DFT results

According to SevenNet-l3i5 (machine-learned potential), MnNiAl [P63/mmc, No. 194] has a c44 of 40.16 GPa.
At the DFT (PBE) level, a neutral V vacancy (6-fold site) in Ta2VN3 [P3] (36-atom cell) shows an average outward displacement of the defect's nearest neighbors of 0.082 Å and a maximum change in position of a host atom of 0.096 Å.
At the DFT (r2SCAN) level, neutral antisite Bi on the Sb sublattice (Bi(Sb)) (site 3 of 3) in BiSb7 [R3m, No. 160] (32-atom supercell, Sb-rich conditions) shows an E_form of 0.0 eV.
At the DFT (LDA) level, a neutral Si vacancy (site 7 of 7) in Ge2Si7C3 [Cm] (36-atom cell) (remark: doubtful) shows a total spin magnetic moment of the cell of 0.010 μB.
According to PBE+D3, the (100) surface of In2GaP3 [I-4m2] (4.1 Å film) has an IP of 5.3 eV.
At the PET-OMAD-S (machine-learned potential) level, the (100) surface of Ga3PBi2 [Imm2] (6.4 Å film) shows a surface energy γ of 0.4 J/m².
At the DFT (PBEsol) level, the neutral Zn self-interstitial (Zn(i)) in 4H-zinc sulfide [P63mc, No. 186] (32-atom host supercell) shows a maximum change in position of a host atom of 0.251 Å.
According to PW91, F replacing N (F(N)) (next to 4 Ta and 2 W) in TaWN2 [Pmm2, No. 25] (25% F-doped) has an electronic density of states near the Fermi level (within about 0.4 eV) of 0.502 states/eV per atom.
According to r²SCAN+SOC, the (010) TiTaSi4 surface [Amm2, No. 38] (film thickness 7.1 Å) has a work function φ of 4.8 eV.
According to DFT (PBE), the (001) face of hafnium germanate (HfGeO4) [I41/a, No. 88] (film thickness 5.3 Å) has a CBM depth below vacuum of 4.2 eV.
According to DFT (LDA), the (001) B1 indium nitride surface (film thickness 9.3 Å) (remark: doubtful: it includes the strain energy of another functional's geometry) has a surface energy γ of 1.1 J/m².
At the DFT (r2SCAN) level, a neutral Sn vacancy (V(Sn)) in ordered MgSn0.5Ge0.5O3 [R3, No. 146] (40-atom host supercell) shows a total spin magnetic moment of the cell of 4 μB and a largest on-site spin moment of 0.587 μB.
At the rVV10 level, Ge2SbInS5 [P3m1, No. 156] shows a cell volume per atom of 23 Å3/atom.
According to RPBE, the (110) surface of rock-salt PbSe [Fm-3m] (8.8 Å film) has a CBM depth below vacuum of 3.3 eV. Experiment gives PbSe (Fm-3m) an electron affinity of 4.2 eV.
At the DFT (PBEsol) level, Sn substituting for Nb (site 2 of 2) in TaNbN [Cm] (16.7% Sn) shows an electronic density of states near the Fermi level (within about 0.4 eV) of 0.395 states/eV per atom.
At the DFT (PBE) level, BiSbSeTe2 [P21/m] (remark: doubtful: it includes the strain energy of another functional's geometry) shows a formation energy per atom of -0.2 eV per atom.
According to DFT (r2SCAN), vanadium replacing Ta (site 1 of 5) in Ta5NbC3 [Cm, No. 8] (20% V-doped) has an electronic density of states near the Fermi level (within about 0.4 eV) of 0.328 states/eV per atom.
At the DFT (PBE) level, In2Ga2P3As [Pmm2] shows a formation energy per atom of -0.3 eV per atom.
According to DFT (PBEsol), ordered PdTe0.5S1.5 [Pc, No. 7] has a mean Te–neighbor distance (3 nearest neighbors) of 2.530 Å.
At the DFT (PBEsol) level, As replacing N (As(N)) in rock-salt zirconium nitride [Fm-3m, No. 225] (1 out of 16) shows a lattice constant a of 4.618 Å, a mean dopant–neighbour distance over the 6 closest atoms of 2.485 Å and a relative change in volume per atom of 4.237 %.
At the DFT (PBE) level, a neutral N vacancy (V(N)) (next to 1 Hf and 5 Ti) in ordered Hf0.2Ti0.8N [I4/m, No. 87] (30-site supercell, all Δμ = 0 relative to the elemental phases) shows an E_form of 2.7 eV.
According to r²SCAN+rVV10, the (11-20) SnSi2 surface [P3m1, No. 156] (H-terminated 4.1 Å slab) has a surface energy γ relative to the bulk crystal and gas-phase H2 of 0.265 J/m².
At the DFT (PBEsol) level, In3Sn [I4/mmm] shows an ω_max(Γ) of the simulation cell of 110.3 cm⁻¹.
At the PBE+D3 level, S substituting for Se (site 1 of 2) in Na2Ga2Se3 [C2/m] (1 in 12) (remark: doubtful: it includes the strain energy of another functional's geometry) shows a substitution energy of -0.2 eV.